DFT results

- As2 Ba1 In2 (space group #10), Ge_As (site 2 of 4), on 1 of 16 sublattice sites: PET-OMAD-S (machine-learned potential) substitution energy 0.92 eV
- Cl6 Cs2 Ti1 Tl1 (space group #148): r2SCAN+rVV10 largest spin moment on one atom 0.870 μB
- Cu3 Sc1 Y2 (space group #123): HISS density of states within about 0.2 eV of the Fermi level 0.473 states/eV per atom
- Ga3 Mg1 Pt1(100) surface (space group #107), t_film = 7.6 Å: r2SCAN+rVV10 work function 3.89 eV
- Ag1 Fr1 Li2 S2 (space group #12): r²SCAN hole mass (harmonic mean over directions) 1.814 m_e, median energy of the optical transitions 5.892 eV
- Hf2CuZn6 (space group P-3m1), neutral Zn-on-Hf antisite, 27-atom cell, from the pure elements: r2SCAN+SOC (remark: doubtful: it includes the strain energy of another functional's geometry) formation energy 1.37 eV
- Ba1 O3 Ti1(001) surface (space group #15), t_film = 5.9 Å: HSE mean distance to the nearest neighbour 1.933 Å, distance between the film's outermost nuclei 5.340 Å, shortest distance between two atoms 1.706 Å
- BeAs2 (space group P21/c), (001) surface, 11.0 Å film: mTASK electron affinity 4.63 eV
- Mg3TiNi4 (space group P4/mmm), (110) surface, 4.2 Å film: HISS work function 3.55 eV
- MoTlOCl4 (space group C2), sheet, 2 layers: HSE12s largest spin moment on one atom 0.509 μB
- CaTaNO2 (space group I4/mcm), (100) surface, 8.1 Å film: SOGGA computed band gap 1.56 eV [observed: bulk CaTaNO2 (perovskite, Pnma): optical gap = 2.4 eV (powder, 298 K, diffuse reflectance onset)]
- Ba4 Ge3 N8 Si1 (space group #81): TASK hole mass (harmonic mean over directions) 1.204 m_e, median energy of the optical transitions 8.375 eV